DFT results

r2SCAN+rVV10 run on YAlSe3 (space group Cmc2_1) finished: electron mass within layers = 0.46 m_e, electron density of states mass = 1.3 m_e, effective density of conduction states at 300 K = 3.9e+19 per cm³, distance to the next conduction band = 0.00 eV, hole mass = 1.3 m_e, hole mass within layers = 1.5 m_e